DFT results

alpha-Si₃N₄, yttrium at the silicon position (Y_Si), 6c site, 4-fold coordinated by nitrogen, average site–N distance 1.74 Å by HSE06 -> distance from the Y atom to its nearest neighbour, N (charge -3) 2.09 Å, displacement of the Y atom from the lattice site (charge -3) 0.27 Å, distance from the Y atom to its nearest neighbour, N (charge -5) 2.11 Å, displacement of the Y atom from the lattice site (charge -5) 0.56 Å
Si₂CN₄ [Aea2], yttrium at the carbon position (Y_C) by HSE06 -> distance from the Y atom to its nearest neighbour, N (charge +3) 2.31 Å, displacement of the Y atom from the lattice site (charge +3) 2.26 Å, distance from the Y atom to its nearest neighbour, N (charge +2) 2.18 Å, displacement of the Y atom from the lattice site (charge +2) 2.44 Å, distance from the Y atom to its nearest neighbour, N (charge +1) 2.14 Å, displacement of the Y atom from the lattice site (charge +1) 2.33 Å